MoNi2Si2 (P4/mbm), (100) surface, 16.8 Å film / HSE / density of states within about 0.2 eV of the Fermi level: 0.263 states/eV per atom
CuBa2O4(001) surface (I4/mmm), thickness t = 19.1 Å / r2SCAN+D3(BJ)-ATM / density of states within about 0.2 eV of the Fermi level: 0.495 states/eV per atom
Zn2Ga2Al3 (C2/m), (100) surface, 5.7 Å film / HSE03 (remark: doubtful) / density of states within about 0.2 eV of the Fermi level: 0.427 states/eV per atom
Sc3TeSe(010) surface (P2_1/m), thickness t = 3.9 Å / HSE / density of states within about 0.2 eV of the Fermi level: 0.390 states/eV per atom
Cd4HgO5 (C2/m), (100) surface, 9.6 Å film / r2SCAN+D3(BJ) / density of states within about 0.2 eV of the Fermi level: 0.223 states/eV per atom
Pt4BaSi4(100) surface (I4/m), thickness t = 4.2 Å / HSE / density of states within about 0.2 eV of the Fermi level: 0.432 states/eV per atom
Al2Cr, slab cut parallel to the (001) plane, around 12 Å in thickness / GGA-PBEsol / density of states within about 0.2 eV of the Fermi level: 0.655 states/eV per atom / spin polarisation near the Fermi level: 22.03 % / largest spin moment on one atom: 2.853 μB
SnAu2BaSb(100) surface (I-4m2), thickness t = 9.4 Å / GGA-PBEsol / density of states within about 0.2 eV of the Fermi level: 0.529 states/eV per atom
Al2Ag2Co(11-20) surface (R3m), thickness t = 5.6 Å / GGA-PBEsol / density of states within about 0.2 eV of the Fermi level: 0.654 states/eV per atom / spin polarisation near the Fermi level: -39.14 % / largest spin moment on one atom: 1.493 μB
ZrNaS2(11-20) surface (R-3m), thickness t = 7.2 Å / TM / density of states within about 0.2 eV of the Fermi level: 0.370 states/eV per atom
Zn4AgAu2(0001) surface (R-3m), thickness t = 13.8 Å / r²SCAN / density of states within about 0.2 eV of the Fermi level: 0.271 states/eV per atom
NiRu4(010) surface (Immm), thickness t = 5.5 Å / r²SCAN / density of states within about 0.2 eV of the Fermi level: 1.589 states/eV per atom
BaBi3 (Pm-3m), (311) surface, 6.1 Å film / HSE12s / density of states within about 0.2 eV of the Fermi level: 0.335 states/eV per atom
Co2Ir3Ru2(001) surface (C2/m), thickness t = 15.6 Å / r²SCAN / density of states within about 0.2 eV of the Fermi level: 1.051 states/eV per atom / spin polarisation near the Fermi level: -26.04 % / largest spin moment on one atom: 2.114 μB
L12 Sn3U(111) surface, thickness t = 7.9 Å / GGA-PBEsol (remark: not the ground state; doubtful) / density of states within about 0.2 eV of the Fermi level: 1.848 states/eV per atom / spin polarisation near the Fermi level: 17.89 % / largest spin moment on one atom: 2.295 μB
MgHfZn (P4/nmm), (100) surface, 4.8 Å film / GGA-PBEsol / density of states within about 0.2 eV of the Fermi level: 0.386 states/eV per atom
titanium monotelluride(010) surface (Pnma), thickness t = 11.0 Å / HSE / density of states within about 0.2 eV of the Fermi level: 0.375 states/eV per atom
Ti6C3O2(110) surface (C2/m), thickness t = 8.7 Å / AM05 / density of states within about 0.2 eV of the Fermi level: 0.562 states/eV per atom
Pd4Au4Bi (I4/mmm), (110) surface, 12.3 Å film / r²SCAN / density of states within about 0.2 eV of the Fermi level: 0.360 states/eV per atom
Cu4Au(110) surface (I4/m), thickness t = 16.5 Å / HISS / density of states within about 0.2 eV of the Fermi level: 0.221 states/eV per atom
CoHfSi2(001) surface (Cmcm), thickness t = 5.8 Å / GGA-PBEsol / density of states within about 0.2 eV of the Fermi level: 0.674 states/eV per atom
Al3Ru6NbTi2(10-10) surface (P-3m1), thickness t = 3.7 Å / HSE / density of states within about 0.2 eV of the Fermi level: 0.410 states/eV per atom
In2Mg2Sr2Ba(11-20) surface (R-3m), thickness t = 10.4 Å / r2SCAN+SOC / density of states within about 0.2 eV of the Fermi level: 0.590 states/eV per atom
PtNiSi (P4/nmm) / HSE / density of states within about 0.2 eV of the Fermi level: 0.086 states/eV per atom